Relaxed structures from a DFT study of Co on Ga's site at the threading edge (a-type) dislocation in GaN (P63mc)

They can include metastable forms and reference structures, such as a clean host or a free molecule. Learned potentials proposed many of the starting structures, and made any amorphous part.

The defect in the dipole's cell (CoGa339N340, charge +2), relaxed in r2SCAN:
680
Lattice="27.1054 0 -0.0001 1.511 27.6512 -0.0001 0 0 10.3674" pbc="T T T"
Ga 19.52 1.554 -0.001
Ga 22.859 1.602 0
Ga 26.247 1.752 0.001
Ga 2.556 1.931 0.002
Ga 9.427 1.943 0
Ga 5.996 2.114 0
Ga 4.123 4.725 0.005
Ga 7.865 4.744 0.005
Ga 1.945 7.35 0.002
Ga 10.043 7.402 0
Ga 24.165 9.843 0
Ga 27.193 10.044 0.002
Ga 3.007 10.382 -0.001
Ga 22.58 12.552 0.001
Ga 25.588 12.761 0.001
Ga 1.441 13.063 0
Ga 4.449 13.278 0.001
Ga 7.516 13.299 0
Ga 21.036 15.236 0
Ga 24.018 15.455 0.004
Ga 26.978 15.771 0.004
Ga 2.892 15.982 0.003
Ga 9.049 16.023 0
Ga 5.968 16.065 0.001
Ga 22.412 18.097 0.003
Ga 25.325 18.48 0.019
Ga 1.266 18.689 0.007
Ga 4.375 18.802 0.003
Ga 7.507 18.822 0
Ga 10.626 18.752 -0.001
Ga 18.86 21.122 0.005
Ga 23.194 21.143 0.024
Ga 26.498 21.344 0.006
Ga 2.653 21.495 0.003
Ga 5.892 21.562 0
Ga 21.03 23.711 0.016
Ga 17.526 23.898 0.007
Ga 24.546 23.919 0.014
Ga 14.142 24.08 -0.001
Ga 27.951 24.106 0.005
Ga 4.198 24.245 0.001
Ga 7.507 24.286 -0.001
Ga 19.344 26.496 0.001
Ga 22.719 26.498 0.004
Ga 15.94 26.662 0.001
Ga 26.14 26.666 0.005
Ga 2.444 26.843 0.003
Ga 12.553 26.839 0
Ga 5.835 26.992 0
Ga 9.176 26.99 -0.001
N 17.975 9.809 1.941
N 21.078 9.771 1.941
N 24.173 9.852 1.943
N 14.903 9.954 1.943
N 11.873 10.146 1.944
N 27.213 10.053 1.945
N 3.035 10.381 1.93
N 8.941 10.424 1.929
N 5.987 10.661 1.906
N 19.524 12.548 1.931
N 22.575 12.57 1.934
N 16.503 12.703 1.935
N 25.579 12.777 1.94
N 13.508 12.918 1.94
N 1.432 13.073 1.939
N 10.533 13.141 1.937
N 4.435 13.303 1.931
N 7.526 13.323 1.93
N 21.036 15.266 1.919
N 18.051 15.425 1.923
N 24.01 15.477 1.934
N 15.086 15.687 1.938
N 26.964 15.79 1.944
N 12.09 15.885 1.939
N 2.879 15.998 1.941
N 9.059 16.038 1.938
N 5.967 16.076 1.94
N 19.603 18.095 1.88
N 22.444 18.133 1.911
N 16.705 18.44 1.935
N 13.692 18.625 1.94
N 1.27 18.701 1.947
N 4.376 18.807 1.946
N 7.509 18.826 1.944
N 10.626 18.762 1.942
N 18.687 21.139 1.913
N 15.513 21.301 1.942
N 12.322 21.45 1.948
N 19.521 1.528 1.964
N 16.192 1.586 1.964
N 22.857 1.571 1.965
N 12.817 1.745 1.964
N 26.249 1.723 1.965
N 2.561 1.91 1.969
N 9.42 1.927 1.969
N 5.995 2.088 1.977
N 17.88 4.276 1.957
N 21.165 4.261 1.958
N 24.474 4.332 1.96
N 14.584 4.37 1.959
N 0.732 4.492 1.964
N 11.239 4.535 1.964
N 4.17 4.71 1.977
N 7.815 4.73 1.977
N 19.523 7.004 1.95
N 22.736 7.025 1.952
N 16.319 7.071 1.951
N 25.96 7.14 1.955
N 13.114 7.212 1.954
N 2.102 7.358 1.961
N 9.882 7.412 1.96
N 5.212 7.8 1.967
N 6.778 7.812 1.966
N 25.337 18.502 1.953
N 23.293 21.126 1.958
N 26.537 21.342 1.953
N 2.665 21.486 1.954
N 9.115 21.541 1.951
N 5.895 21.554 1.952
N 21.03 23.641 1.993
N 17.521 23.875 1.971
N 24.543 23.878 1.978
N 14.138 24.062 1.96
N 27.952 24.079 1.965
N 4.197 24.225 1.961
N 10.809 24.213 1.959
N 7.507 24.271 1.96
N 19.351 26.459 1.972
N 22.713 26.457 1.974
N 15.942 26.634 1.965
N 26.136 26.629 1.968
N 2.442 26.813 1.965
N 12.554 26.816 1.963
N 5.831 26.968 1.967
N 9.18 26.969 1.966
Ga 17.849 0.674 2.592
Ga 21.192 0.672 2.593
Ga 14.472 0.825 2.592
Ga 24.583 0.82 2.594
Ga 0.887 0.999 2.595
Ga 11.085 1.003 2.593
Ga 4.308 1.168 2.592
Ga 7.681 1.17 2.592
Ga 16.217 3.436 2.59
Ga 19.519 3.378 2.59
Ga 22.829 3.42 2.591
Ga 12.882 3.585 2.591
Ga 26.183 3.56 2.592
Ga 2.481 3.747 2.597
Ga 9.5 3.766 2.595
Ga 5.995 3.96 2.598
Ga 17.906 6.118 2.589
Ga 21.134 6.102 2.59
Ga 14.684 6.213 2.589
Ga 24.374 6.171 2.59
Ga 0.528 6.325 2.587
Ga 11.449 6.373 2.585
Ga 3.824 6.527 2.588
Ga 8.169 6.55 2.588
Ga 19.518 8.841 2.59
Ga 16.398 8.911 2.59
Ga 22.65 8.861 2.592
Ga 25.758 8.975 2.594
Ga 13.322 9.056 2.591
Ga 1.699 9.186 2.596
Ga 10.292 9.248 2.594
Ga 4.61 9.561 2.578
Ga 7.378 9.58 2.577
Ga 17.974 11.638 2.589
Ga 21.056 11.595 2.59
Ga 24.134 11.68 2.593
Ga 14.943 11.797 2.588
Ga 27.151 11.897 2.592
Ga 11.946 12 2.589
Ga 3.005 12.209 2.591
Ga 8.974 12.252 2.589
Ga 5.987 12.424 2.589
Ga 19.504 14.356 2.586
Ga 22.578 14.378 2.592
Ga 16.495 14.534 2.584
Ga 25.579 14.607 2.592
Ga 13.524 14.767 2.586
Ga 1.434 14.906 2.593
Ga 10.53 14.976 2.589
Ga 4.443 15.111 2.593
Ga 7.507 15.132 2.592
Ga 21.026 17.046 2.574
Ga 18.061 17.24 2.574
Ga 24 17.287 2.598
Ga 15.132 17.533 2.586
Ga 26.927 17.626 2.6
Ga 12.117 17.723 2.587
Ga 2.855 17.822 2.594
Ga 5.95 17.9 2.592
Ga 9.053 17.864 2.59
Ga 17.001 20.268 2.578
Ga 25.038 20.318 2.595
Ga 13.864 20.456 2.581
Ga 28.207 20.524 2.589
Ga 4.303 20.635 2.589
Ga 10.693 20.593 2.585
Ga 7.503 20.656 2.588
Ga 19.177 22.912 2.597
Ga 22.884 22.937 2.613
Ga 15.762 23.125 2.585
Ga 26.316 23.163 2.596
Ga 2.563 23.315 2.591
Ga 12.432 23.282 2.586
Ga 5.865 23.387 2.59
Ga 9.144 23.374 2.588
Ga 21.029 25.552 2.596
Ga 17.6 25.717 2.591
Ga 24.468 25.726 2.594
Ga 14.205 25.898 2.59
Ga 27.886 25.913 2.594
Ga 4.168 26.063 2.592
Ga 7.506 26.112 2.59
Ga 10.837 26.053 2.59
Co 19.698 19.793 2.731
Ga 22.088 19.845 2.685
N 17.908 6.124 4.542
N 21.129 6.11 4.543
N 14.7 6.215 4.542
N 24.356 6.179 4.543
N 0.466 6.32 4.54
N 11.514 6.363 4.539
N 3.63 6.502 4.534
N 8.366 6.524 4.533
N 19.515 8.837 4.534
N 16.397 8.902 4.534
N 22.647 8.857 4.535
N 13.331 9.039 4.534
N 25.751 8.963 4.535
N 1.681 9.164 4.535
N 10.316 9.223 4.534
N 4.563 9.559 4.504
N 7.431 9.579 4.504
N 17.965 11.625 4.527
N 21.057 11.586 4.528
N 24.146 11.665 4.531
N 14.932 11.777 4.53
N 27.168 11.873 4.533
N 11.936 11.976 4.533
N 3.011 12.194 4.524
N 8.972 12.239 4.523
N 5.989 12.396 4.511
N 19.498 14.341 4.517
N 22.593 14.36 4.523
N 16.485 14.516 4.523
N 25.604 14.581 4.53
N 13.513 14.745 4.531
N 1.449 14.889 4.532
N 10.52 14.96 4.53
N 4.452 15.093 4.528
N 7.5 15.114 4.527
N 21.05 17.013 4.493
N 18.067 17.224 4.507
N 24.027 17.254 4.525
N 15.14 17.516 4.531
N 26.933 17.61 4.541
N 12.116 17.709 4.534
N 2.86 17.811 4.537
N 5.95 17.892 4.535
N 9.049 17.853 4.534
N 19.952 19.839 4.478
N 17.038 20.27 4.543
N 25.049 20.325 4.55
N 13.875 20.455 4.541
N 28.212 20.527 4.546
N 4.303 20.639 4.544
N 10.695 20.593 4.542
N 7.503 20.659 4.543
N 9.144 23.39 4.55
N 17.846 0.695 4.559
N 21.195 0.696 4.56
N 14.469 0.854 4.555
N 24.587 0.856 4.557
N 0.891 1.037 4.558
N 11.081 1.035 4.557
N 4.314 1.209 4.563
N 7.674 1.208 4.563
N 19.518 3.394 4.551
N 22.83 3.441 4.552
N 16.215 3.453 4.551
N 12.884 3.605 4.552
N 26.182 3.586 4.553
N 2.48 3.776 4.563
N 9.502 3.791 4.562
N 5.995 4.031 4.577
N 22.231 19.828 4.568
N 19.187 22.943 4.569
N 22.887 22.963 4.583
N 15.77 23.141 4.555
N 26.313 23.186 4.564
N 2.561 23.338 4.555
N 12.434 23.299 4.551
N 5.864 23.405 4.551
N 21.032 25.568 4.573
N 17.6 25.747 4.558
N 24.472 25.765 4.561
N 14.203 25.928 4.555
N 27.888 25.95 4.558
N 4.172 26.097 4.557
N 7.506 26.138 4.555
N 10.832 26.082 4.555
Ga 16.188 1.612 5.182
Ga 19.52 1.553 5.183
Ga 22.859 1.602 5.183
Ga 12.818 1.77 5.182
Ga 26.249 1.754 5.184
Ga 2.558 1.935 5.184
Ga 9.425 1.947 5.183
Ga 5.996 2.113 5.184
Ga 17.88 4.29 5.179
Ga 21.161 4.277 5.18
Ga 24.465 4.35 5.18
Ga 14.591 4.383 5.178
Ga 0.711 4.501 5.181
Ga 11.262 4.539 5.18
Ga 4.132 4.715 5.194
Ga 7.856 4.734 5.193
Ga 19.521 7.008 5.179
Ga 22.721 7.029 5.179
Ga 16.33 7.071 5.177
Ga 25.915 7.14 5.179
Ga 13.161 7.208 5.176
Ga 1.946 7.348 5.181
Ga 10.043 7.401 5.18
Ga 4.797 7.806 5.172
Ga 7.197 7.826 5.172
Ga 17.971 9.799 5.18
Ga 21.074 9.763 5.181
Ga 24.168 9.841 5.184
Ga 14.907 9.94 5.18
Ga 27.198 10.04 5.185
Ga 11.894 10.132 5.182
Ga 3.005 10.392 5.184
Ga 8.978 10.435 5.183
Ga 5.99 10.629 5.183
Ga 19.517 12.531 5.18
Ga 22.581 12.55 5.184
Ga 16.492 12.684 5.178
Ga 25.594 12.752 5.184
Ga 13.5 12.897 5.178
Ga 1.444 13.061 5.183
Ga 10.528 13.131 5.181
Ga 4.448 13.287 5.185
Ga 7.519 13.308 5.184
Ga 21.039 15.24 5.175
Ga 18.042 15.405 5.173
Ga 24.035 15.439 5.186
Ga 15.075 15.663 5.177
Ga 26.983 15.768 5.185
Ga 12.08 15.867 5.181
Ga 2.894 15.984 5.186
Ga 9.049 16.025 5.184
Ga 5.969 16.068 5.185
Ga 19.633 18.067 5.158
Ga 22.458 18.068 5.195
Ga 16.72 18.421 5.171
Ga 25.346 18.484 5.188
Ga 13.694 18.61 5.18
Ga 1.28 18.692 5.189
Ga 4.381 18.804 5.186
Ga 7.508 18.823 5.184
Ga 10.623 18.753 5.183
Ga 18.725 21.141 5.166
Ga 23.371 21.171 5.206
Ga 15.519 21.304 5.178
Ga 26.565 21.355 5.188
Ga 2.675 21.499 5.185
Ga 9.115 21.547 5.182
Ga 12.322 21.455 5.18
Ga 5.898 21.564 5.183
Ga 21.035 23.69 5.199
Ga 17.512 23.912 5.185
Ga 24.561 23.936 5.195
Ga 14.133 24.089 5.182
Ga 27.961 24.116 5.188
Ga 4.202 24.25 5.185
Ga 10.805 24.232 5.182
Ga 7.507 24.288 5.183
Ga 19.345 26.492 5.184
Ga 22.719 26.495 5.186
Ga 15.936 26.667 5.184
Ga 26.144 26.673 5.187
Ga 2.447 26.849 5.186
Ga 12.55 26.844 5.183
Ga 5.836 26.994 5.184
Ga 9.176 26.992 5.183
N 19.521 1.529 7.147
N 16.192 1.586 7.148
N 22.857 1.572 7.149
N 12.817 1.746 7.147
N 26.251 1.725 7.149
N 17.88 4.276 7.141
N 21.164 4.261 7.141
N 24.474 4.332 7.144
N 14.584 4.37 7.143
N 0.733 4.494 7.149
N 11.239 4.536 7.149
N 19.523 7.004 7.134
N 22.736 7.025 7.135
N 16.319 7.071 7.134
N 25.961 7.14 7.137
N 13.114 7.212 7.136
N 2.102 7.36 7.135
N 9.882 7.414 7.134
N 5.207 7.798 7.119
N 6.785 7.81 7.119
N 17.975 9.809 7.124
N 21.078 9.771 7.125
N 24.174 9.851 7.126
N 14.903 9.954 7.127
N 11.874 10.146 7.127
N 27.215 10.052 7.128
N 3.036 10.38 7.11
N 8.941 10.424 7.109
N 5.987 10.657 7.095
N 19.525 12.547 7.115
N 22.575 12.569 7.118
N 16.504 12.703 7.119
N 25.581 12.772 7.124
N 13.509 12.918 7.123
N 1.433 13.071 7.122
N 10.533 13.141 7.119
N 4.436 13.3 7.116
N 7.526 13.321 7.115
N 21.037 15.265 7.096
N 18.053 15.425 7.108
N 24.018 15.467 7.12
N 15.088 15.688 7.121
N 26.967 15.788 7.127
N 12.091 15.885 7.123
N 2.882 15.997 7.125
N 9.059 16.038 7.122
N 5.968 16.075 7.124
N 19.599 18.086 7.079
N 22.466 18.095 7.111
N 16.708 18.444 7.115
N 25.348 18.504 7.132
N 13.691 18.626 7.124
N 1.278 18.702 7.131
N 4.38 18.807 7.13
N 7.51 18.826 7.128
N 10.626 18.762 7.126
N 18.637 21.146 7.115
N 15.497 21.307 7.134
N 26.578 21.35 7.144
N 2.678 21.489 7.139
N 9.115 21.541 7.135
N 12.317 21.452 7.134
N 5.899 21.555 7.137
N 14.136 24.065 7.144
N 27.958 24.085 7.149
N 4.2 24.227 7.145
N 10.808 24.214 7.143
N 7.508 24.271 7.144
N 15.941 26.635 7.149
N 2.444 26.816 7.149
N 12.554 26.816 7.147
N 9.18 26.97 7.15
N 2.561 1.91 7.151
N 9.421 1.926 7.15
N 5.995 2.089 7.16
N 4.17 4.707 7.162
N 7.815 4.728 7.162
N 23.433 21.175 7.151
N 21.034 23.632 7.174
N 17.517 23.879 7.152
N 24.556 23.897 7.161
N 19.351 26.458 7.155
N 22.714 26.458 7.157
N 26.14 26.635 7.152
N 5.832 26.969 7.151
Ga 19.83 19.849 7.718
Ga 22.244 19.864 7.733
Ga 17.849 0.674 7.775
Ga 21.192 0.673 7.776
Ga 14.472 0.826 7.776
Ga 24.584 0.824 7.778
Ga 0.887 0.999 7.779
Ga 11.086 1.003 7.777
Ga 4.308 1.168 7.777
Ga 7.682 1.17 7.777
Ga 16.217 3.436 7.774
Ga 19.519 3.379 7.774
Ga 22.829 3.42 7.775
Ga 12.883 3.585 7.776
Ga 26.183 3.561 7.778
Ga 2.478 3.742 7.785
Ga 9.504 3.761 7.784
Ga 5.996 3.958 7.791
Ga 17.906 6.119 7.773
Ga 21.134 6.102 7.773
Ga 14.684 6.213 7.773
Ga 24.373 6.171 7.774
Ga 0.525 6.325 7.778
Ga 11.452 6.374 7.776
Ga 3.797 6.511 7.79
Ga 8.196 6.535 7.79
Ga 19.518 8.841 7.774
Ga 16.399 8.911 7.774
Ga 22.65 8.86 7.776
Ga 25.758 8.975 7.779
Ga 13.323 9.057 7.776
Ga 1.698 9.187 7.785
Ga 10.294 9.25 7.783
Ga 4.606 9.575 7.792
Ga 7.384 9.594 7.791
Ga 17.975 11.637 7.772
Ga 21.056 11.595 7.774
Ga 24.134 11.679 7.777
Ga 14.943 11.797 7.773
Ga 27.152 11.895 7.778
Ga 11.947 12.001 7.773
Ga 3.005 12.209 7.78
Ga 8.976 12.254 7.778
Ga 5.988 12.425 7.782
Ga 19.506 14.355 7.769
Ga 22.578 14.375 7.775
Ga 16.496 14.533 7.768
Ga 25.585 14.6 7.778
Ga 13.525 14.768 7.77
Ga 1.436 14.905 7.777
Ga 10.531 14.976 7.773
Ga 4.445 15.11 7.779
Ga 7.508 15.132 7.777
Ga 21.034 17.032 7.768
Ga 18.047 17.233 7.761
Ga 24.029 17.271 7.785
Ga 15.131 17.534 7.768
Ga 26.937 17.624 7.779
Ga 12.117 17.723 7.771
Ga 2.86 17.821 7.779
Ga 5.952 17.899 7.776
Ga 9.054 17.863 7.774
Ga 16.97 20.266 7.772
Ga 25.1 20.32 7.796
Ga 1.123 20.525 7.78
Ga 13.855 20.457 7.77
Ga 4.31 20.635 7.775
Ga 10.691 20.593 7.771
Ga 7.505 20.656 7.773
Ga 19.165 22.934 7.779
Ga 22.904 22.955 7.795
Ga 15.758 23.13 7.771
Ga 26.323 23.169 7.779
Ga 2.566 23.318 7.775
Ga 12.431 23.283 7.77
Ga 5.866 23.388 7.774
Ga 9.144 23.375 7.772
Ga 21.031 25.552 7.776
Ga 17.598 25.72 7.776
Ga 24.473 25.736 7.781
Ga 14.204 25.9 7.775
Ga 27.888 25.917 7.779
Ga 4.169 26.065 7.776
Ga 7.507 26.112 7.775
Ga 10.837 26.054 7.774
N 17.845 0.697 9.742
N 21.196 0.697 9.743
N 14.471 0.85 9.739
N 24.585 0.851 9.741
N 0.888 1.031 9.743
N 11.084 1.03 9.741
N 4.313 1.205 9.748
N 7.675 1.205 9.747
N 19.518 3.394 9.735
N 22.829 3.44 9.736
N 16.215 3.453 9.735
N 12.886 3.602 9.736
N 26.179 3.583 9.738
N 2.473 3.767 9.748
N 9.509 3.782 9.747
N 17.91 6.124 9.726
N 21.128 6.11 9.726
N 14.705 6.215 9.725
N 24.352 6.179 9.727
N 0.454 6.322 9.726
N 11.527 6.365 9.726
N 3.57 6.493 9.713
N 8.428 6.514 9.712
N 19.515 8.838 9.718
N 16.399 8.902 9.717
N 22.645 8.858 9.719
N 13.337 9.041 9.718
N 25.746 8.965 9.719
N 1.667 9.166 9.72
N 10.328 9.224 9.719
N 4.541 9.541 9.695
N 7.451 9.559 9.694
N 17.965 11.626 9.711
N 21.057 11.587 9.712
N 24.143 11.668 9.715
N 14.935 11.781 9.714
N 27.16 11.88 9.718
N 11.94 11.979 9.717
N 3.004 12.195 9.71
N 8.977 12.238 9.709
N 5.988 12.379 9.7
N 19.499 14.34 9.699
N 22.589 14.362 9.705
N 16.492 14.524 9.707
N 25.59 14.595 9.716
N 13.517 14.748 9.715
N 1.442 14.893 9.716
N 10.522 14.961 9.714
N 4.45 15.089 9.712
N 7.499 15.11 9.711
N 21.041 17.001 9.677
N 18.086 17.242 9.687
N 23.988 17.287 9.711
N 15.153 17.52 9.713
N 26.913 17.616 9.723
N 12.123 17.711 9.718
N 2.851 17.812 9.722
N 5.946 17.891 9.72
N 9.05 17.853 9.719
N 20.242 19.852 9.666
N 21.816 19.864 9.682
N 17.148 20.252 9.725
N 13.911 20.453 9.729
N 28.17 20.525 9.737
N 4.29 20.638 9.73
N 10.705 20.593 9.727
N 7.502 20.659 9.728
N 19.216 22.94 9.745
N 15.786 23.132 9.738
N 26.294 23.175 9.745
N 2.553 23.333 9.739
N 12.441 23.295 9.734
N 5.862 23.403 9.735
N 9.145 23.388 9.733
N 17.605 25.738 9.744
N 24.465 25.754 9.748
N 14.207 25.92 9.739
N 27.883 25.942 9.743
N 4.17 26.093 9.741
N 7.506 26.135 9.739
N 10.834 26.079 9.74
N 5.996 4.027 9.764
N 24.916 20.309 9.751
N 22.853 22.956 9.763
N 21.032 25.579 9.753
Ga 4.88 7.72 10.283
Ga 7.114 7.737 10.283
Ga 16.188 1.613 10.366
Ga 12.82 1.767 10.366
Ga 17.881 4.29 10.363
Ga 21.161 4.277 10.364
Ga 24.464 4.35 10.364
Ga 14.592 4.383 10.362
Ga 0.71 4.503 10.363
Ga 11.264 4.542 10.361
Ga 19.521 7.008 10.362
Ga 22.719 7.03 10.363
Ga 16.332 7.072 10.361
Ga 25.91 7.141 10.363
Ga 13.166 7.209 10.36
Ga 17.972 9.8 10.364
Ga 21.073 9.764 10.365
Ga 14.91 9.942 10.363
Ga 11.897 10.134 10.366
Ga 8.974 10.425 10.365
Ga 5.989 10.589 10.356
Ga 19.517 12.531 10.364
Ga 16.495 12.689 10.362
Ga 13.502 12.899 10.363
Ga 10.529 13.131 10.365
Ga 18.051 15.413 10.359
Ga 15.079 15.665 10.362
Ga 12.082 15.868 10.365
Ga 19.647 18.079 10.354
Ga 16.734 18.417 10.366
Ga 13.704 18.609 10.366
Ga 15.577 21.293 10.361
Ga 9.118 21.545 10.366
Ga 12.34 21.452 10.364
Ga 10.808 24.229 10.366
